DFT results

- Ga3AlPSb3 [P3m1], (11-20) surface, 8.4 Å film: HISS+SOC (remark: doubtful: this k-mesh is coarse for a metal) E_vac − E_VBM 5.29 eV